With MS1, we obtain for TaW2N3 (P4/mmm) a volume of 11.8 Å³ per atom.
Calculations on tetragonal LiAgZnBr₄ (I4̄, no. 82) with r²SCANh yield a volume of 28.4 Å³ per atom.
Calculations on rhombohedral Cs₂Na₂HgSb₂ (R3̄m, no. 166) with GGA-PBEsol yield a volume of 43.5 Å³ per atom.
Calculations on monoclinic SrK₂O₂ (C2/m, no. 12) with MACE-MPA-0+D3(BJ) (machine-learned potential) yield a volume of 22.7 Å³ per atom.